Calculated properties

ThCr2Si2-type BaCu$_{2}$S$_{2}$, under +1.8% shear between [001] and [100] / DFT (PBEsol) / energy relative to the unstrained structure: 0.577 meV per atom / shear stress: 0.564 GPa
InN [F-43m], +2.25% shear strain between [110] and [001] / MACE-MPA-0 (machine-learned potential) / energy relative to the unstrained structure: 1.751 meV per atom / shear stress: 1.540 GPa
CrFe$_{3}$Te$_{4}$ [P$\bar{4}$3m, cubic], biaxially strained by -2% in the (001) plane / CHGNet 0.3.0 (machine-learned potential) / energy relative to the unstrained structure: 3.728 meV per atom / average in-plane stress (tensile positive): -1.506 GPa
Pt$_{5}$Pd$_{2}$Zn [I4/mmm, tetragonal], (100) biaxial strain, ε$_{∥}$ = +2.4%, ε$_{⊥}$ = 0 / PET-OMAD-S (machine-learned potential) / energy relative to the unstrained structure: 23.63 meV per atom / average in-plane stress (tensile positive): 10.13 GPa
TaNbAsP [Cm, monoclinic], under +1.5% shear between [100] and [010] / DFT (PBEsol) / energy relative to the unstrained structure: 1.142 meV per atom / shear stress: 1.512 GPa
Pb$_{4}$SnSe$_{2}$Te$_{3}$ [R$\bar{3}$m, rhombohedral], biaxially strained by +0.75% in the (0001) plane / DFT (PBEsol) / energy relative to the unstrained structure: 0.688 meV per atom / average in-plane stress (tensile positive): 0.489 GPa
Ge$_{2}$Ga$_{2}$Te$_{5}$ [P$\bar{3}$m1, trigonal], biaxially strained by +0.5% in the (0001) plane / rev-vdW-DF2 (remark: doubtful) / energy relative to the unstrained structure: 0.189 meV per atom
WNi5Al4 [P4/mmm], +3% biaxial strain in the (001) plane / r2SCAN meta-GGA (remark: doubtful) / energy relative to the unstrained structure: 14.18 meV per atom
vanadium(IV) telluride [P6$_{3}$mc, hexagonal], biaxially strained by +0.75% in the (0001) plane / r2SCAN+rVV10 (remark: doubtful) / energy relative to the unstrained structure: 0.551 meV per atom / average in-plane stress (tensile positive): 0.341 GPa
SrFeBi$_{2}$O$_{6}$ [R3, rhombohedral], +3% [0001] uniaxial strain / PET-OMat-S (machine-learned potential) / energy relative to the unstrained structure: 3.591 meV per atom / uniaxial stress (+ tensile, − compressive): 2.445 GPa
InGa$_{3}$PSb$_{3}$ [Amm2, orthorhombic], biaxially strained by +1.5% in the (100) plane / DFT (PBEsol) / energy relative to the unstrained structure: 3.981 meV per atom / average in-plane stress (tensile positive): 1.623 GPa
Hf4TeSe3 [C2], +0.8% biaxial strain in the (010) plane / r2SCAN meta-GGA / energy relative to the unstrained structure: 1.936 meV per atom / average in-plane stress (tensile positive): 1.894 GPa
Hf3ZrSb2As2 [P-3m1], -1.5% biaxial strain in the (10-10) plane / DFT (PBEsol) / energy relative to the unstrained structure: 5.409 meV per atom / average in-plane stress (tensile positive): -2.703 GPa
ordered Cd$_{0.5}$Zn$_{0.5}$Se [P3m1, trigonal], biaxially strained by -3.6% in the (0001) plane / PBEsol+D3 / energy relative to the unstrained structure: 19.93 meV per atom / average in-plane stress (tensile positive): -3.666 GPa
In2Al4P5Sb [P3m1], +0.5% biaxial strain in the (10-10) plane / DFT (PBEsol) / energy relative to the unstrained structure: 0.435 meV per atom / average in-plane stress (tensile positive): 0.695 GPa
L21 TiCo$_{2}$Al, +2% [001] uniaxial strain / SevenNet-0 (machine-learned potential) / energy relative to the unstrained structure: 0.919 meV per atom / uniaxial stress (+ tensile, − compressive): 1.185 GPa
Fe$_{5}$Co$_{2}$ [C2/m, monoclinic], +1.5% [010] uniaxial strain / MACE-MPA-0 (machine-learned potential) / energy relative to the unstrained structure: 1.386 meV per atom / uniaxial stress (+ tensile, − compressive): 2.486 GPa
FeIn2S4 [I-4], -1.5% biaxial strain in the (110) plane, other dimensions held / PET-OMat-S (machine-learned potential) / energy relative to the unstrained structure: 2.835 meV per atom / average in-plane stress (tensile positive): -1.291 GPa
Co$_{3}$Pt$_{2}$PdNi$_{2}$ [Pmmm, orthorhombic], +1.2% [001] uniaxial strain / MACE-MPA-0 (machine-learned potential) / energy relative to the unstrained structure: 1.068 meV per atom / uniaxial stress (+ tensile, − compressive): 2.217 GPa
BaNb$_{5}$O$_{8}$ [P4/m, tetragonal], biaxially strained by -0.75% in the (001) plane / PET-OMAD-S (machine-learned potential) / energy relative to the unstrained structure: 1.639 meV per atom / average in-plane stress (tensile positive): -2.806 GPa
ilmenite-type calcium metastannate, under +0.75% shear between [0001] and [1$\bar{1}$00] / PET-OMat-S (machine-learned potential) / energy relative to the unstrained structure: 0.116 meV per atom / shear stress: 0.370 GPa
Nb3W2Mo3 [Immm], -1% biaxial strain in the (001) plane / PET-OMat-S (machine-learned potential) / energy relative to the unstrained structure: 3.629 meV per atom / average in-plane stress (tensile positive): -3.525 GPa
HfCrN [P4/nmm, tetragonal], +1% [001] uniaxial strain / PET-OMAD-S (machine-learned potential) / energy relative to the unstrained structure: 1.291 meV per atom / uniaxial stress (+ tensile, − compressive): 3.511 GPa
TaNbO$_{5}$ [Cm, monoclinic], under +1.5% shear between [001] and [010] / r2SCAN meta-GGA (remark: doubtful: it relaxed to a cell whose proportions differ from the given one's by over 8%) / energy relative to the unstrained structure: 0.335 meV per atom / shear stress: 0.317 GPa